otherwise H-covered Si(001)-2×1 with rebonded SB steps, reaction SiH2Cl2(g) → SiH2Cl* + Cl* (dissociative adsorption; SiH2Cl goes to the Ge atom and Cl to the Si atom) at two neighbouring rebonded atoms at a step's foot (bare Si and bare Ge), 4.73 nm² cell
functional: rev-vdW-DF2//r²SCAN+rVV10
remark: r2SCAN+rVV10 missed its lab check on barriers; a barrierless path may exist
forward reaction barrier from the adsorbed state: 0.12 eV
E$_{TS}$ relative to separated reactants: -0.54 eV
reverse barrier: 1.76 eV

hydrogenated amorphous silicon carbonitride (a-SiCN:H, 39 at.% H, Si$_{36}$N$_{22}$C$_{28}$H$_{54}$ cell), reaction Si-N + NH3 → Si-NH2 + H-N of one molecule with one Si-N bond, at the bond site of the lowest-energy saddle point identified
functional: rev-vdW-DF2 on r²SCAN+rVV10 geometries
remark: barely checked against measurements; the glass is a bond-switching model; probably about 0.2 eV too low, to judge by coupled cluster on molecules
E$_{TS}$ − E(lowest state of the molecule beside the bond): 1.23 eV

bare Co(0001), reaction MoO2Br2 → MoOBr2* + O*, 0.84 nm² cell
functional: rev-vdW-DF2//r²SCAN+rVV10
remark: r2SCAN+rVV10 missed its lab check on barriers; from a constrained structure, not a true saddle; the adsorbed molecule has a nearly broken bond
transition-state energy relative to the adsorbed state: 0.63 eV

otherwise H-covered Si(001)-2×1, with one Sn atom just under the site, reaction Cl* + H* → HCl(g) (recombinative desorption) at neighbouring atoms of two dimers in one row (Si-Cl and Si-H), 2.36 nm² cell
functional: HSE06-D3(BJ)//r²SCAN+rVV10
remark: r2SCAN+rVV10 missed its lab check on barriers; a lower path may exist
E$_a$: 2.95 eV
barrier for the back reaction of the adsorbed products: 0.12 eV
overall barrier height, largest energy difference between any state and a later, higher one, counting desorption: 3.14 eV

α-cristobalite SiO$_2$ cut along the (101) plane and hydroxylated to 4.9 Q³ Si–OH groups per nm², etch step (*O)SiF3 + CH2F2(g) → *OCH2F + SiF4(g) (CH2F2 breaking the last Si-O back bond; once the site has reacted with 2 HF), 1.63 nm² slab model
functional: HSE06-D3(BJ)//r²SCAN+rVV10 with a ωB97M-V cluster correction
remark: r2SCAN+rVV10 missed its lab check on barriers
ΔE‡ relative to the adsorbed reactants: 2.54 eV
TS energy relative to isolated reactants: 2.21 eV
transition-state energy relative to the adsorbed products: 2.62 eV

bare Mo(110) surface, reaction SiH3(NiPr2) → SiH3* + NiPr2* (SiH3(NiPr2) = (diisopropylamino)silane), slab cell with a surface area of 1.12 nm²
functional: optB88-vdW//r²SCAN+rVV10
remark: r2SCAN+rVV10 missed its lab check on barriers
transition-state energy relative to the adsorbed state: 0.56 eV
E$_{TS}$ relative to the separated reactants: -2.22 eV

amorphous Zr2Al2O7, reaction Al-O + NH3 → Al-NH2 + H-O of one molecule with one Al-O bond, at the bond with the lowest transition state found
functional: rev-vdW-DF2 on r²SCAN+rVV10 geometries
remark: barely checked against measurements; a learned potential made the glass; probably about 0.2 eV too low, to judge by coupled cluster on molecules; the search is unsure in glasses with a metal; the attacked bond doesn't fully break
E$_{TS}$ − E(lowest state of the molecule beside the bond): 1.28 eV

stepped Si(001)-(2×1) with rebonded SB steps, H-terminated except at the reaction site, reaction H2Se(g) → SeH* + H* (dissociative adsorption) at two neighbouring rebonded atoms at a step's foot (bare Si and bare Si), lateral cell area of 4.73 nm²
functional: HSE06-D3(BJ)//r²SCAN+rVV10
remark: r2SCAN+rVV10 missed its lab check on barriers
forward reaction barrier from the adsorbed state: 0.06 eV
E$_{TS}$ relative to separated reactants: -0.35 eV
reverse barrier: 2.72 eV
maximum uphill energy along the reaction pathway, from any state to any later one: 0.06 eV

pristine TiN(100), reaction GaMe3 → C3H8Ga* + H* (by C-H scission, with the H going to the surface's N; GaMe3 = trimethylgallium), slab cell with a surface area of 1.16 nm²
functional: optB88-vdW//r²SCAN+rVV10
remark: r2SCAN+rVV10 missed its lab check on barriers
transition-state energy relative to the adsorbed state: 1.37 eV
E$_{TS}$ relative to the separated reactants: 0.04 eV

4H-SiC(0001), with one H on each top Si atom, reaction Si-H* + SiMe3(NMe2) → Si-SiMe3* + HNMe2 (ligand exchange on a hydrogen-ended surface), lateral cell area of 0.98 nm²
functional: ωB97M-V//r²SCAN+rVV10 with a CCSD(T) cluster correction
remark: not checked against measurements; on the hexagonally stacked one of this polytype's two terraces
forward reaction barrier from the adsorbed state: 2.79 eV
E$_{TS}$ relative to separated reactants: 2.27 eV
barrier for the back reaction of the adsorbed products: 1.90 eV
overall barrier height, largest energy difference between any state and a later, higher one, counting desorption: 2.79 eV

bare W(110) surface, reaction Hf(NMe2)4 → C8H23HfN4* + H* (by C-H scission; Hf(NMe2)4 = tetrakis(dimethylamido)hafnium) at a full inhibitor layer of methoxytrimethylsilane (bound by SiMe3(OMe) → SiC4H11O* + ½ H2; 2.7 per nm²), less one molecule per cell,, slab cell with a surface area of 1.48 nm²
functional: rev-vdW-DF2//r²SCAN+rVV10
remark: not checked against measurements; its electronic state is in doubt
transition-state energy relative to the adsorbed state: 0.74 eV

amorphous HfO2 with 6.7 OH per nm², reaction Hf(NO3)4 → Hf(NO3)3* + NO3*, 1.19 nm² cell
functional: rev-vdW-DF2//r²SCAN+rVV10
remark: r2SCAN+rVV10 missed its lab check on barriers; a higher saddle may lie on the way; a lower, reacted state exists; one patch of a glass that a learned potential made
transition-state energy relative to the adsorbed state: 0.28 eV